## BiGaO3 (P21/c)
hybrid DFT (HSE06) results
E_f: -1.49 eV atom⁻¹

## TiWGe2Si2 (#22)
vdW-DF3-opt2 results
D(E) averaged from about 0.4 eV below to about 0.4 eV above EF: 0.386 states/eV per atom

## K2HOBr (#11), (100) face, 19.0 Å thin film
PBEsol+D3 results
calculated direct band gap: 3.387 eV

## Ca2Al2O5 (Ima2), Ti substituting for Al (4-fold site), 1 in 8
HSEsol results
calculated largest eigenvalue gap in the neighborhood of the Fermi level: 2.560 eV
calculated E_gap (HOMO-LUMO): 2.465 eV
net spin magnetic moment per cell: 1 μ_B
maximum atom-resolved spin moment: 0.657 μ_B

## RuCoCu (#164), (10-10) face, 4.5 Å thin film
HSE12 results
calculated band gap: 0.00 eV

## MnRhCoGa (#216), (110) face, 4.1 Å thin film
DFT (PBEsol) results
average nearest-neighbor distance: 2.443 Å
film thickness measured between the outermost atomic centers: 2.314 Å
shortest interatomic distance: 2.413 Å

## HfGe2, slab cut parallel to the (100) plane, thickness ~8 Å, Pb replacing the outermost Ge atoms
DFT (PBEsol) results
D(E) averaged from about 0.2 eV below to about 0.2 eV above EF: 0.584 states/eV per atom

## HfIrGe (#62), (100) face, 6.5 Å thin film
HSEsol results
workfunction: 3.14 eV